Computed values

crystal & space group & case & functional & remark & result \\
\hline
ZrFe4SiGe & Cmmm, no. 65 & - & PBEsol+DMFT & - & maximum dynamically screened moment of a d shell in the paramagnetic state 0.686 μ_B; largest instantaneous d-electron local moment 1.871 μ_B; mass enhancement m*/m 1.882 \\
Sr2HfTe4 & Pbam, no. 55 & - & PBEsol & - & bulk modulus 37 GPa \\
Ca2SnTe3(11-20) & P-3m1, no. 164 & 6.7 Å thick film & TASK & - & EA 2.92 eV \\
CsCl-type CaPd & Pm-3m & - & r²SCAN+D3(BJ)-ATM & - & calculated band gap Eg 0.00 eV \\
Hf3VS8 & P2/m, no. 10 & neutral vacancy on the sulfur sublattice (site 3 of 4), 24-site supercell, all Δμ = 0 relative to the elemental phases & r²SCAN+D3(BJ) & doubtful & defect formation energy 4.07 eV \\
ordered AlP0.5As0.5(11-20) & P-6m2, no. 187 & 10.9 Å thick film & PBEsol & - & work function φ 5.55 eV \\
Pt2NiAgAl6 & P3m1, no. 156 & - & SOGGA & doubtful: it includes the strain energy of another functional's geometry & formation enthalpy -0.62 eV atom⁻¹ \\
ordered Sn0.5Ge0.25Si0.25 & P63mc, no. 186 & neutral vacancy on the tin sublattice (next to 1 Ge and 3 Sn), cell size N_atoms = 32 & PBEsol & - & density of electronic states g(E) within roughly 0.4 eV on either side of the Fermi level 0.292 states/eV per atom \\